DFT results

Compound & Functional & Remark & Result \\
\hline
non-crystalline Hf–Al–Zr–O–N (17.9 at.% Hf, 10.6 at.% Al, 8 at.% Zr, 55.3 at.% O and 8.3 at.% N) & r²SCAN with HSE06's shift & a learned potential made the glass & calculated Tauc optical gap 4.317 eV; refractive index at 633 nm 2.137 \\
non-crystalline Ta$_{13.1}$Ti$_{8.4}$Zr$_{6.5}$Hf$_{3.1}$O$_{68.8}$ & r²SCAN+rVV10 & a learned potential made the glass & average Z*(Hf) 5.32 e; average Z*(O) -2.54 e; average Z*(Ta) 6.04 e; average Z*(Ti) 4.99 e; average Z*(Zr) 5.46 e \\